Computed values

With r²SCAN+D3(BJ), we obtain for K$_{2}$Rb$_{2}$SeS$_{4}$ (Cmm2) (remark: doubtful: it includes the strain energy of another functional's geometry) an energy of mixing from Rb4SeS4 and K4SeS4 in the P-43m structure of 3.787 meV/atom.